a film of TiCu on Ge (110) was studied in r2SCAN with HSE06 band edges (remark: this method failed its lab check), where its φ_Bn equals 0.55 eV and its φ_Bp equals 0.10 eV.
Within r2SCAN with HSE06 band edges, a film of PtSi on AlAs (001) (remark: this method failed a lab check: a barrier's change between two contacts on one III–V crystal; this method failed a lab check: a barrier's change between two nitrides or other such compounds on Si or Ge) is found to have a φ_Bn of 0.97 eV and a φ_Bp of 1.02 eV.
a film of WSi2 on AlGaN2 (10-10) was studied in r2SCAN with HSE06 band edges (remark: this method failed its lab check), where its φ_Bn equals 1.42 eV and its φ_Bp equals 2.77 eV.
ZrGe2 on In2AsP(001) was studied in r2SCAN with HSE06 band edges (remark: this method failed a lab check: a barrier's change between two contacts on one III–V crystal; this method failed a lab check: a barrier's change between two nitrides or other such compounds on Si or Ge), where its φ_Bn equals 0.04 eV and its φ_Bp equals 0.72 eV.
a film of Ni3Si on ZnO (0001) was studied in r2SCAN with HSE06 band edges (remark: this method failed its lab check), where its φ_Bn equals 0.18 eV and its φ_Bp equals 2.32 eV.
amorphous Al0.7Zn0.3O1.35 on GaN was studied in r2SCAN with hybrid band edges (remark: a learned potential made the glass; this method failed a lab check: barrier for electrons), where its CBO (Al0.7Zn0.3O1.35 relative to GaN) equals 1.749 eV.
Fm-3m AcH2(111) on R-3 MgTiO3(0001) was studied in r2SCAN+rVV10 with HSE06 band edges (remark: this method failed a lab check: a barrier's change between two metals on one substrate), where its φ_Bn equals 0.56 eV and its φ_Bp equals 4.71 eV.
monolayer SnS2 on Td-WTe2 was studied in r2SCAN+rVV10 with HSE06 band edges (remark: this method failed a lab check: a barrier's change between two contacts, against spectra), where its φ_Bn equals 0.26 eV and its φ_Bp equals 2.203 eV.
NbMnGe on AlN(0001) was studied in r2SCAN with HSE06 band edges (remark: this method failed its lab check), where its φ_Bn equals 2.65 eV and its φ_Bp equals 2.96 eV.
Within r2SCAN with hybrid band edges, a-Tm0.7B0.3O1.5/4H-SiC (remark: a learned potential made the glass; this method failed a lab check: barrier for electrons; 4f levels left out) is found to have a CBO (Tm0.7B0.3O1.5 relative to 4H-SiC) of 1.005 eV.
a-Hf0.7Nd0.3O1.85/4H-SiC was studied in r2SCAN with hybrid band edges (remark: a learned potential made the glass; this method failed a lab check: barrier for electrons; 4f levels left out), where its CBO (Hf0.7Nd0.3O1.85 relative to 4H-SiC) equals 0.496 eV.
Within r2SCAN+rVV10 with HSE06 band edges, hexagonal MoSe2 (0001) contacted by cubic Fe (110) (remark: this method failed a lab check: a barrier's change between two metals on one substrate) is found to have a φ_Bn of 0.58 eV and a φ_Bp of 0.82 eV.